At the rev-vdW-DF2 level, CH3N(CH2)CHCH(O)N(CH3)CH3 adsorbed on Co(0001) shows a shortest C-Co distance (adsorbate C, surface Co) of 2.02 Å, a shortest N-Co distance (adsorbate N, surface Co) of 1.98 Å, a shortest O-Co distance (adsorbate O, surface Co) of 1.91 Å, a longest C-N bond length in the adsorbate of 1.52 Å, a d(C–C) in the adsorbate of 1.53 Å and an intra-adsorbate C–O bond length of 1.37 Å.

According to CCSD(T)//ωB97X-D3(BJ), gaseous Zr(vinyl)Cl3 (name: trichloro(vinyl)zirconium) (remark: not checked against measurements) has an IE_v of 10.53 eV, an adiabatic ionization energy of 9.48 eV, a vertical electron affinity of 0.65 eV, an AEA of 1.31 eV and a negative-ion vertical detachment energy of 1.69 eV.

At the r2SCAN on HSE06 geometries level, Cr incorporated on the Si sublattice in β-Si3N4 (charge -1, spin 3/2, about Cs symmetry, nucleus: Si with 4 N at 1.66 to 1.74 Å, 2.97 Å from the atom with the most spin, mean of 2 alike) (remark: the isotropic part lacks core polarization) shows a ²⁹Si isotropic hyperfine coupling constant of -7.52 MHz and a b(²⁹Si) (A∥ = a + 2b) of 0.51 MHz.

At the rev-vdW-DF2 level, the reaction Mo(N(CH3)2)4* + H* → Mo(N(CH3)2)3* + HN(CH3)2* on Mo/N-terminated β-Mo2N(001) (remark: this method puts whole depositions too far uphill) shows a reaction energy with each species adsorbed separately of -1.44 eV.